First-principles data

Q: What does PW6B95-D3(BJ)//ωB97X-D3(BJ) give for the pre-reactive complex of the abstraction IrH(CO)4 + CH3 → Ir(CO)4 + CH4 in the gas phase (S = 1/2) (remark: not checked against measurements; strong spin-orbit coupling is left out)?
A: The H_rel (298 K, separated reactants as zero) is -1.3 kJ mol⁻¹.

Task: estimate the ωB97X-D3(BJ) result for the association complex formed by MoF6 and AlH(CH3)2 in the gas phase before they exchange ligands to yield MoHF5 and Al(CH3)2F (singlet spin state).
Answer: Mo–F distance (bond broken in the reaction) 1.86 angstrom, Mayer bond order of the Mo–F bond broken in the reaction 0.74, Al–H distance (bond broken in the reaction) 1.59 angstrom, Mayer bond order of the Al–H bond broken in the reaction 0.95, Mo–H distance (bond formed in the reaction) 4.71 angstrom and MBO(Mo–H) for the bond formed during the reaction 0.00

Q: What does LAK on r²SCAN geometries give for an O atom (bonded to 1 Ga and 2 Zn; 2.71 Å from the defect) at an O vacancy holding one H (charge +1; as H on metal; the missing O was bonded to 1 In, 1 Ga and 2 Zn; nearest metals Zn at 1.9 Å, Ga at 1.9 Å, In at 2.2 Å, Zn at 2.4 Å and In at 3.4 Å) in amorphous mixed oxide of indium, gallium and zinc in the atomic proportions 1:1:2 (remark: such values missed their lab check; a learned potential made the glass)?
A: The ¹⁷O quadrupolar coupling constant C_Q is 3.49 MHz.

Q: What does BEEF-vdW on rev-vdW-DF2 geometries give for an ordered monolayer of C6H6O (R-OH → RO* + H*, R = phenyl, H* on a surface anion) on pristine α-Al2O3(0001) (remark: not checked against measurements; a small difference, which magnifies errors)?
A: The ΔE_rxn per additional molecule for a coverage change from 2.56 to 3.41 nm⁻² (exothermic if negative) is -1.9 eV and the ΔE_rxn per additional molecule for a coverage change from 3.41 to 5.11 nm⁻² (exothermic if negative) is -1.4 eV.

Task: estimate the r²SCAN + transition-state theory with a kT/h prefactor result for a Si dangling bond (backed by three Si, a centre of the Pb family) near the interface of SiO2 on Si(110) (0.9 Å into the Si from interface 1, total charge 0, reaction: Si• + H2O → Si-OH + H) (remark: one path at one site in one model; the bonds that change differ from those named; the released atom ends up bonded, not free; not checked against measurements).
Answer: log10 k_r (s⁻¹, ZPE-corrected, T = 125 °C) 2.0 and log10 k_r (s⁻¹, ZPE-corrected, T = 400 °C) 6.7

Task: estimate the r²SCAN+rVV10 result for a capacitor at V = 0 (film: wurtzite Al0.67Sc0.33N (0001), both electrodes: TiN (111) with Ti termination) (8 cation planes thick, ordered alloy with zigzag chains of the rarer cation, rock-salt TiN strained to fit the film, single domain, with 1/3 N added for each outermost cation at its top interface, polarized toward the top interface) (remark: not checked against measurements; the electrode is strained by up to 5.6%).
Answer: P_⊥ (E = 0, mid-film structure, vs. layered hexagonal) 111.3 μC cm⁻², electric displacement field (D) at the film midplane 114.2 μC cm⁻² and out-of-plane strain ε_33 at the film's midplane (reference: bulk at the same in-plane lattice) 0.8 %

Q: What does r²SCAN give for Cr at the Cu(111)/α-Al2O3(0001) coincidence interface with O-terminated α-Al2O3 (most energetically favourable site, 1 impurity atom per 0.72 nm², cell matching 13:4, misorientation 13.9°, strain on Al2O3 -4.2%/-4.2%) (remark: an idealized interface, with no sites tried inside the Al2O3; a lower, rearranged form isn't counted; the host has moments that may be an artifact)?
A: The r_min(Cr–O) measured from the solute is 1.80 angstrom, the Bader charge on the Cr solute atom is 1.49 e, the atomic magnetic moment of the Cr solute, Hirshfeld partitioning is 2.42 Bohr magnetons and the volume of the Voronoi polyhedron around the Cr solute is 10.3 Å^3.

Task: estimate the HSE06 (partly with r²SCAN force constants) + T-matrix and Boltzmann transport result for an O_C center in diamond (C) (neutral charge state, spin moment 2 μ_B, defect density 1×10²⁰ cm⁻³) (remark: the same calculation in r2SCAN missed its lab check; leaves out scattering by the defect's spin or reorientation; from a small supercell, whose images affect the defect strongly).
Answer: relative lowering of the 300 K lattice thermal conductivity 66 % and Δ(1/κ) at 300 K 0.74 m K/kW

Task: estimate the RPBE//rev-vdW-DF2 result for SiI(CH3)3(ads) → Si(CH3)3(ads) + I(ads) on the Cu(111) surface (remark: the reactant is unbound in this method, so this means little).
Answer: transition-state energy relative to the adsorbed reactant 1.00 eV

Task: estimate the r²SCAN+rVV10 result for the reaction OH* + iPrOH → OiPr* + H2O (iPrOH = isopropanol) on OH-terminated amorphous HfO2 (6.7 OH nm⁻²) (surface cell area 1.19 nm²) (remark: this method missed its lab check on barriers; one patch of a glass that a learned potential made).
Answer: activation barrier relative to the adsorbed state 0.56 eV and transition-state energy referenced to the reactants at infinite separation -0.69 eV

Q: What does transition-state theory on ωB97M-V//PBE0-D3(BJ) give for the gas-phase reaction SiPh(OMe)3 + HF → SiF(OMe)3 + C6H6 (remark: not checked against measurements; the barrier from the reactants' complex may be much higher)?
A: The log10(k′/s⁻¹), with k′ the pseudo-first-order rate constant at 100 Pa co-reactant and 200 °C is -11.3, the log10(k′/s⁻¹), with k′ the pseudo-first-order rate constant at 100 Pa co-reactant and 300 °C is -9.0 and the log10(k′/s⁻¹), with k′ the pseudo-first-order rate constant at 100 Pa co-reactant and 400 °C is -7.3.

Task: estimate the transition-state theory on r²SCAN+rVV10 result for the reaction O-H* + Hf(NMe2)4 → O-Hf(NMe2)3* + HNMe2 (Hf(NMe2)4 = tetrakis(dimethylamido)hafnium) at a full inhibitor layer of ethanol (bound by EtOH + OH* → C2H5O* + H2O; 4.5 per nm²), less one molecule per cell, on hydroxylated m-ZrO2(-111) surface (4.5 bridging OH/nm²) (1.33 nm² periodic slab, gas held at 10 Pa) (remark: not checked against measurements; with estimated vibrations).
Answer: Arrhenius activation energy of the reaction from the adsorbed state at 250 °C 0.09 eV, base-10 logarithm of the Arrhenius A factor for reaction from the adsorbed precursor state in s⁻¹ at 250 °C 13.1, lg(k/s⁻¹) for the reaction starting from the adsorbed state, 250 °C 12.2, log10 of the reverse rate constant in s⁻¹ at 250 °C 7.2, Arrhenius desorption energy E_des of the gaseous product, T = 250 °C 0.64 eV and log10 of the attempt frequency for desorption of the volatile product in s⁻¹ at 250 °C 19.0